DFT results

crystal, symmetry, method, result
Al2AsGaIn2P4, #44, BEEF-vdW, heat of formation -0.41 eV atom⁻¹
Na2Li2HfO4, C2/m, DFT (PBEsol), Debye characteristic temperature from elastic data 448.5 K